Computed values

Task: estimate the transition-state theory on PBEsol with r2SCAN+rVV10's prefactor result for a single Co adatom at a B step (with a triangular microfacet) of Ir(111) (remark: the same calculation in r2SCAN+rVV10 missed its lab check on barriers).
Answer: step-edge diffusion hop rate per path along the lower side of the step at 25 °C 1500 s⁻¹, step-edge diffusion hop rate per path along the lower side of the step at 100 °C 100000 s⁻¹, step-edge diffusion hop rate per path along the lower side of the step at 250 °C 1.3e+07 s⁻¹ and step-edge diffusion hop rate per path along the lower side of the step at 400 °C 2e+08 s⁻¹

Q: What does transition-state theory on PBEsol with r2SCAN+rVV10's prefactor give for a single adatom of Co at a step of type A (square microfacet) on Ag(111) (remark: the same calculation in r2SCAN+rVV10 missed its lab check on barriers)?
A: The step-edge diffusion hop rate per path along the lower side of the step at 25 °C is 41000 s⁻¹, the step-edge diffusion hop rate per path along the lower side of the step at 100 °C is 1.6e+06 s⁻¹, the step-edge diffusion hop rate per path along the lower side of the step at 250 °C is 1.1e+08 s⁻¹ and the step-edge diffusion hop rate per path along the lower side of the step at 400 °C is 1.1e+09 s⁻¹.

Q: What does transition-state theory on RPBE with r2SCAN+rVV10's prefactor give for an isolated Au adatom at a close-packed step edge of Pt(100) (remark: the same calculation in r2SCAN+rVV10 missed its lab check on barriers)?
A: The step-edge diffusion hop rate per path along the lower side of the step at 25 °C is 6.6e+06 s⁻¹, the step-edge diffusion hop rate per path along the lower side of the step at 100 °C is 8.8e+07 s⁻¹, the step-edge diffusion hop rate per path along the lower side of the step at 250 °C is 1.7e+09 s⁻¹ and the step-edge diffusion hop rate per path along the lower side of the step at 400 °C is 8.7e+09 s⁻¹.

Task: estimate the transition-state theory on PBEsol with r2SCAN+rVV10's prefactor result for a lone Sn adatom on stepped Cu(111) at the B step (triangular microfacet) (remark: the same calculation in r2SCAN+rVV10 missed its lab check on barriers).
Answer: step-edge diffusion hop rate per path along the lower side of the step at 25 °C 1.9e+07 s⁻¹, step-edge diffusion hop rate per path along the lower side of the step at 100 °C 1.9e+08 s⁻¹, step-edge diffusion hop rate per path along the lower side of the step at 250 °C 2.5e+09 s⁻¹ and step-edge diffusion hop rate per path along the lower side of the step at 400 °C 1.1e+10 s⁻¹